LiV2O5 [C2/m] / r2SCAN+U / crystal density: 3.47 g/cm3 / energy above the convex hull of competing phases: 59 meV/atom
cubic MoZn7 [Fm-3m, cubic], spin-unpolarized / r2SCAN / crystal density: 8.05 g/cm3 / atomisation energy per atom: 2.01 eV atom⁻¹ / electronic density of states at the Fermi level N(EF): 0.27 per eV per atom
tetragonal Na4NiOF4 [P4/nmm, tetragonal] / r2SCAN+U / crystal density: 3.58 g/cm3 / energy above the convex hull of competing phases: 58 meV/atom
Zn2NiMn3O8 [C2/m] / r2SCAN / crystal density: 5.51 g/cm3 / energy above the convex hull of competing phases: 19 meV/atom / atomisation energy per atom: 4.71 eV atom⁻¹ / electronic density of states at the Fermi level N(EF): 0.02 per eV per atom
hexagonal Dy2GeTe [P63/mmc, hexagonal], spin-unpolarized / PBE / crystal density: 7.84 g/cm3 / electronic density of states at the Fermi level N(EF): 0.16 per eV per atom
LiNiAlGe [I4/mmm] / r2SCAN / crystal density: 5.34 g/cm3 / atomisation energy per atom: 3.68 eV atom⁻¹ / electronic density of states at the Fermi level N(EF): 0.227 per eV per atom
orthorhombic TmMn6Al6 [Imm2, orthorhombic] / r2SCAN / crystal density: 5.48 g/cm3 / energy above the convex hull of competing phases: 31 meV/atom / electronic density of states at the Fermi level N(EF): 0.47 per eV per atom
orthorhombic CsBaFe4As4 [Cmmm, orthorhombic] / r2SCAN / crystal density: 5.84 g/cm3 / energy above the convex hull of competing phases: 21 meV/atom / atomisation energy per atom: 3.79 eV atom⁻¹ / electronic density of states at the Fermi level N(EF): 0.36 per eV per atom
Mn2TeO6 [P42/mnm] / r2SCAN+rVV10 / crystal density: 5.74 g/cm3 / energy above the convex hull of competing phases: 39 meV/atom / atomisation energy per atom: 4.67 eV atom⁻¹; vs measured: density 5.69 g/cm³ (trirutile, powder, 293 K, pycnometry)
LuRh3Ge2 [P6/mmm] / r2SCAN / crystal density: 10.54 g/cm3 / energy above the convex hull of competing phases: 72 meV/atom / atomisation energy per atom: 5.53 eV atom⁻¹ / electronic density of states at the Fermi level N(EF): 0.24 per eV per atom
Rb2O [P42/mnm] / r2SCAN+rVV10 / crystal density: 3.51 g/cm3 / atomisation energy per atom: 2.54 eV atom⁻¹; vs measured: Rb2O (Fm-3m): cohesive energy 2.57 eV per atom; Rb2O (cubic, Fm-3m): density 4 g/cm³ (298 K)
tetragonal Na3W4O13 [I4/mmm, tetragonal] / r2SCAN+U / crystal density: 6.94 g/cm3 / energy above the convex hull of competing phases: 41 meV/atom / electronic density of states at the Fermi level N(EF): 0.06 per eV per atom
monoclinic Rb3ErO3 [C2/m, monoclinic] / r2SCAN / crystal density: 4.76 g/cm3
monoclinic Rb2AuBr4 [P2/m, monoclinic] / r2SCAN+rVV10 / crystal density: 4.63 g/cm3 / energy above the convex hull of competing phases: 40 meV/atom / atomisation energy per atom: 2.84 eV atom⁻¹
rhombohedral Sr2HfSnN4 [R-3m, rhombohedral] / r2SCAN / crystal density: 7.65 g/cm3 / atomisation energy per atom: 5.05 eV atom⁻¹
MnFe2O6 [P312] / r2SCAN+U / crystal density: 5.09 g/cm3
Cs6Cu3Cl10 [P1] / r2SCAN+rVV10 / crystal density: 4.07 g/cm3 / energy above the convex hull of competing phases: 32 meV/atom / atomisation energy per atom: 3.33 eV atom⁻¹ / electronic density of states at the Fermi level N(EF): 0.14 per eV per atom
triclinic BaHfBr6 [P-1, triclinic] / r2SCAN+rVV10 / crystal density: 5.00 g/cm3 / atomisation energy per atom: 4.14 eV atom⁻¹
triclinic Cu3TiO4 [P-1, triclinic] / r2SCAN / crystal density: 5.31 g/cm3 / energy above the convex hull of competing phases: 27 meV/atom / atomisation energy per atom: 5.07 eV atom⁻¹
rhombohedral PaNSe [R-3m, rhombohedral] / r2SCAN+rVV10 / crystal density: 8.64 g/cm3 / energy above the convex hull of competing phases: 139 meV/atom / atomisation energy per atom: 6.71 eV atom⁻¹
rhombohedral AgIO3 [R-3, rhombohedral] / r2SCAN / crystal density: 5.73 g/cm3 / energy above the convex hull of competing phases: 66 meV/atom / atomisation energy per atom: 2.78 eV atom⁻¹; vs measured: AgIO3 (orthorhombic, Pca21): density 5.89 g/cm³
tetragonal RbZr2N3 [I4/mmm, tetragonal] / r2SCAN / crystal density: 5.34 g/cm3 / energy above the convex hull of competing phases: -72 meV/atom
trigonal Li2PtO6H6 [P-31m, trigonal] / r2SCAN+rVV10 / crystal density: 5.23 g/cm3 / energy above the convex hull of competing phases: 122 meV/atom / atomisation energy per atom: 3.84 eV atom⁻¹
orthorhombic BaSrCu5O8 [Pmmm, orthorhombic] / r2SCAN / crystal density: 4.99 g/cm3 / energy above the convex hull of competing phases: 53 meV/atom / atomisation energy per atom: 4.41 eV atom⁻¹